Computed values

HSE06 hybrid DFT run on GaSb, rhenium substituting for gallium (ReGa) (remark: a charge may not be stable) finished: q_max (stable charge states) = 0.00 e, lowest value of q among the stable charge states = -1 e
r2SCAN with HSE06 band edges run on MgZnO2 in Pmc21, Ba on Zn's site, an ordered alloy finished: q_max (stable charge states) = 1 e, lowest value of q among the stable charge states = 0.00 e
r2SCAN with HSE06 band edges run on ZrSiO4 in I4_1/amd, interstitial fluorine atom (F_i) (remark: a lower state may be missing; the guest may have taken a host atom's site; a further charge may be stable) finished: q_max (stable charge states) = 1 e
HSE06 hybrid DFT run on α-AlF3, interstitial gold atom (Au_i) (remark: a lower state may be missing; a further charge may be stable; this method missed its lab check) finished: q_max (stable charge states) = 2 e, lowest value of q among the stable charge states = -1 e
HSE06 hybrid DFT run on Al4Sb3As in P-43m, P on Al's site, an ordered alloy (remark: a charge may not be stable) finished: q_max (stable charge states) = 2 e
HSE06 hybrid DFT run on Al2SbAs in P-4m2, germanium substituting for antimony (GeSb), an ordered alloy (remark: not checked against measurements) finished: q_max (stable charge states) = 0.00 e, lowest value of q among the stable charge states = -1 e
DD-RSH-CAM run on Zn4SeS3 in P-43m, yttrium substituting for zinc (YZn), an ordered alloy (remark: this method missed its lab check) finished: q_max (stable charge states) = 1 e, lowest value of q among the stable charge states = -1 e
DD-RSH-CAM run on As2Se3 in C2/m, vanadium substituting for arsenic, on the 4i site with 6 Se neighbours at a mean 2.68 Å (remark: a further charge may be stable; this method missed its lab check) finished: q_max (stable charge states) = 0.00 e, lowest value of q among the stable charge states = -1 e
r2SCAN with HSE06 band edges run on Al3GaP4 in P-43m, barium substituting for gallium (BaGa), an ordered alloy (remark: this method missed its lab check) finished: q_max (stable charge states) = 1 e, lowest value of q among the stable charge states = -1 e
r2SCAN with HSE06 band edges run on AlGa3P4 in P-43m, strontium substituting for aluminum (SrAl), an ordered alloy (remark: a charge may not be stable; this method missed its lab check) finished: q_max (stable charge states) = 1 e
DD-RSH-CAM run on ZnMgSe2 in P-4m2, interstitial titanium atom (Ti_i), an ordered alloy (remark: a lower state may be missing; a further charge may be stable; this method missed its lab check) finished: q_max (stable charge states) = 3 e, lowest value of q among the stable charge states = 0.00 e
r2SCAN with HSE06 band edges run on Al3InP4 in P-43m, antimony substituting for aluminum (SbAl), an ordered alloy finished: q_max (stable charge states) = 2 e
r2SCAN+rVV10 with HSE06 band edges run on alpha-GeSe in Pnma, bismuth substituting for germanium (BiGe) (remark: this method missed its lab check) finished: q_max (stable charge states) = 1 e, lowest value of q among the stable charge states = -1 e
HSE06 hybrid DFT run on trigonal Te in P3121, interstitial Ag (remark: a lower state may be missing; this method missed its lab check) finished: q_max (stable charge states) = 1 e, lowest value of q among the stable charge states = 0.00 e
r2SCAN with HSE06 band edges run on Zn7MgSe8 in F-43m, tin substituting for zinc (SnZn), an ordered alloy, on the 4b site with 4 Se neighbours at a mean 2.47 Å (remark: a further charge may be stable) finished: q_max (stable charge states) = 2 e, lowest value of q among the stable charge states = 0.00 e
r2SCAN+rVV10 with HSE06 band edges run on Ge4SeS3 in P-1, Na on Ge's site, an ordered alloy, on the 2i site with 3 S neighbours at a mean 2.44 Å (remark: this method missed its lab check) finished: q_max (stable charge states) = 0.00 e, lowest value of q among the stable charge states = -1 e